Computed values

compound, system, theory, spin population summed over all Hf atoms [electrons], spin population summed over all O atoms [electrons]
monoclinic hafnia, "O self-interstitial, +1 charge state, S = 1/2, symmetry close to C1", DD-PBE0 on HSE06 geometries, -0.03, 1.02